| Compound | System | Functional | Remark | log10 of the rate constant (s⁻¹) from the adsorbed state at 25 °C | log10 of the rate constant (s⁻¹) from the adsorbed state at 250 °C | log10 of the rate constant (s⁻¹) from the adsorbed state at 600 °C |
|---|---|---|---|---|---|---|
| tetragonal α-cristobalite SiO2(101) slab covered by 2.4 OSi(CH3)3 and 2.4 OH per nm² | etch step (*O)Si(CH3)3 + HF(g) + H2O(g) → (*O)SiF(CH3)2 + CH4(g) + H2O(g) (HF replacing CH3, with H2O as the proton's relay), lateral cell area of 1.63 nm² | transition-state theory on rev-vdW-DF2//r2SCAN+rVV10 | r2SCAN+rVV10 missed its lab check on barriers; a higher saddle may lie on the way | -28.2 | -11.0 | -1.7 |